1. cubic zinc sulphide (No. 216), Cl_S at the perfect screw dislocation, Burgers vector 1/2⟨110⟩, line along ⟨110⟩, core structure: shuffle set, in the middle of a six-membered ring, one defect per 15.2 Å of line: r2SCAN meta-GGA d_min(Cl–X) in bulk, X = any neighboring atom, charge state +1 2.56 Å, Löwdin atomic charge on Cl in the bulk (q = +1) -0.64 e